Simulation summary

crystal; space group; system; theory; remark; result
Si-I; -; substitutional Bi impurity adjacent to C at an interstitial site, charge +1, Cs symmetry, local vibrational mode: the highest of 3; PBEsol at r2SCAN's lattice; -; harmonic frequency calculated in the 64-atom host supercell with one k-point 1013 1/cm
α-cristobalite SiO2(101) with a single-silanol density of 4.9 nm⁻²; -; "band of the bend of OH bonded to Si (mixed with the Si-O stretch of OH bonded to Si; motion of the slab's own bonds; the highest in wavenumber of 3 such; one mode per cell) at the reacting site after the step Hf-O-H* + ZrCl4 → Hf-O-ZrCl3* + HCl (earlier: HfCl4 binds at O-H and loses Cl as HCl, then H2O replaces the grafted group's Cl with OH, releasing HCl (three times)), A_cell = 1.6 nm²"; DFT-PBEsol; "such values missed their lab check in r2SCAN+rVV10; the product may have lower forms"; harmonic vibrational frequency 997 1/cm
β-Si3N4(0001) with 6.0 NH2 and 6.0 NH per nm²; -; band of the bend of NH bonded to two Si (2 modes per cell) at the reacting site before the step N-H* + Si(nPr)Cl3 → N-Si(nPr)Cl2* + HCl, 1.5 nm² cell; DFT-PBEsol; such values missed their lab check in r2SCAN+rVV10; mean harmonic wavenumber weighted by IR intensity 1184 1/cm
monoclinic HfO2; P21/c, monoclinic; W substitutional on Hf adjacent to H at an interstitial site, charge -1, C1 symmetry, local vibrational mode: the 2nd highest of 2, a bend or wag of H across its bond to W; DFT-r2SCAN; -; "harmonic frequency 1223 1/cm; harmonic frequency with the defect's H replaced by D 888 1/cm"